Computed values

crystal; space group; case; functional; remark; complex binding energy for Sn_{Hf}[0] + Va_{Hf}[0] ⇌ (Sn_{Hf}-Va_{Hf})[0] (energy cost of separating the pair) [eV]
monoclinic HfO2; P21/c; Sn on Hf's site next to a vacancy of Hf; DFT (r2SCAN); "the host may rearrange around Sn_Hf–v_Hf(0); Sn_Hf–v_Hf can rearrange into a lower defect; the host may rearrange around v_Hf(0)"; -0.55